Calculated properties

TiZrCa2O6 [C2/m] was studied in SevenNet-l3i5 (machine-learned potential), where its K0 equals 161 GPa.
Co2PdPtGe4 [Pm] was studied in MACE-MPA-0 (machine-learned potential), where its K0 equals 141 GPa.
Within DFT-PBE, KRbSr2Cl6 [Cmmm] is found to have a K0 of 20 GPa.
Ta4W2CN5 [Pm] was studied in PET-OMat-S (machine-learned potential), where its K0 equals 320 GPa.
Within MACE-MPA-0 (machine-learned potential), Al4P3As [R3m] is found to have a K0 of 94 GPa.
Si6C3Sn2Ge [Cm] was studied in DFT-PBE, where its K0 equals 99 GPa.
Within DFT-PBEsol, CdBeO2 [Pmn2_1] is found to have a K0 of 144 GPa.
InGa2Al2Sb5 [R3m] was studied in MACE-MPA-0+D3(BJ) (machine-learned potential), where its K0 equals 53 GPa.
Within PET-OMat-S (machine-learned potential), NiFe3Lu2B4C2 [C222] is found to have a K0 of 180 GPa.
Within MACE-MPA-0+D3(BJ) (machine-learned potential), Sb4S3Te3 [P2_1/m] is found to have a K0 of 24 GPa.
Within MACE-MPA-0 (machine-learned potential), ScInN2 [P3m1] is found to have a K0 of 110 GPa.
In4SbP3 [P-43m] was studied in MACE-MPA-0 (machine-learned potential), where its K0 equals 59 GPa.
Within MACE-MPA-0+D3(BJ) (machine-learned potential), SeS5 [P1] (remark: doubtful: it relaxed to a cell whose proportions differ from the given one's by over 8%) is found to have a K0 of 12 GPa.
Al3Ga3AsP5 [Cm] was studied in DFT-PBEsol, where its K0 equals 83 GPa.
Within DFT-PBE, In4AsPSb2 [Pm] is found to have a K0 of 44 GPa.
HfZrPt2Se8 [C2/m] was studied in PET-MAD-S 1.6+D3(BJ) (machine-learned potential), where its K0 equals 37 GPa.
HfZrGeTiO8 [I-4] was studied in MACE-MPA-0+D3(BJ) (machine-learned potential), where its K0 equals 225 GPa.
W3Ta [Fm-3m] was studied in EAM (force field), where its K0 equals 278 GPa.
NbTaTiC3 [Imm2] was studied in MACE-MPA-0 (machine-learned potential), where its K0 equals 322 GPa.
Within PBE+D3(BJ), AlGaSbAs [Pm] is found to have a K0 of 60 GPa.
Within DFT-PBEsol, PdCuNa4F8 [P-1] is found to have a K0 of 40 GPa.
AlGa4As4Sb [Imm2] was studied in DFT-PBE, where its K0 equals 58 GPa.
Within EAM (force field), Fe5PtNi4 [Pmmm] is found to have a K0 of 149 GPa.
Sn2ZrHfS8 [Pm] was studied in SevenNet-0+D3(BJ) (machine-learned potential), where its K0 equals 38 GPa.
Bi4PO4Cl [C2/m] was studied in MACE-MPA-0 (machine-learned potential), where its K0 equals 44 GPa.
MnCuKS2 [I-4m2] was studied in MACE-MPA-0 (machine-learned potential), where its K0 equals 27 GPa.
Within DFT-PBEsol, perovskite MgGeO3 [Pnma] is found to have a K0 of 196 GPa. Experiment gives MgGeO3 (Pnma) a bulk modulus of 229 GPa (perovskite).
Within PET-OMat-S (machine-learned potential), Sn5CGe4 [Imm2] is found to have a K0 of 52 GPa.
Sn2Cd2AsP3 [C2] was studied in PET-OMat-S (machine-learned potential), where its K0 equals 52 GPa.
AlGaPSb [P222_1] was studied in DFT-r2SCAN, where its K0 equals 68 GPa.
AuCuSnBi [Pmm2] was studied in vdW-DF, where its K0 equals 53 GPa.
TiSiO4 [Pmc21] was studied in rigid-ion Morse (force field), where its K0 equals 24 GPa.